{"formula": "Cs3ThBr7", "sg": "Cm", "xc": "r2SCAN+rVV10", "calculated band gap [eV]": 3.68}
{"formula": "Ba5In2As6", "sg": "Pbam", "xc": "HSE06 hybrid DFT", "calculated band gap [eV]": 0.58}
{"formula": "C10H10N2O4", "sg": "P21/c", "xc": "HSE06 hybrid DFT", "calculated band gap [eV]": 3.42}
{"formula": "NaNiIO6", "sg": "P312", "xc": "GW (G0W0 from r2SCAN)", "calculated band gap [eV]": 3.02}
{"formula": "KSrCrF6", "sg": "P-31c", "xc": "HSE06 hybrid DFT", "calculated band gap [eV]": 6.02}
{"formula": "C5H2N4", "sg": "Pca2_1", "xc": "HSE06 hybrid DFT", "calculated band gap [eV]": 3.41}
{"formula": "Mg2PdZn", "sg": "Cmcm", "xc": "r2SCAN meta-GGA", "calculated band gap [eV]": 0.00}
{"formula": "C24H30N8O6S2", "sg": "P-1", "xc": "HSE06 hybrid DFT", "calculated band gap [eV]": 2.39}
{"formula": "Sc3Ni2RhSn3", "sg": "P-62m", "xc": "HSE06 hybrid DFT", "calculated band gap [eV]": 0.00}
{"formula": "CsInSn2F8", "sg": "P-1", "xc": "HSE06 hybrid DFT", "calculated band gap [eV]": 4.42}
{"formula": "CaYZn2", "sg": "P4/mmm", "xc": "r2SCAN meta-GGA", "calculated band gap [eV]": 0.00}
{"formula": "CoF3", "sg": "P4/mbm", "xc": "HSE06 hybrid DFT", "calculated band gap [eV]": 4.18}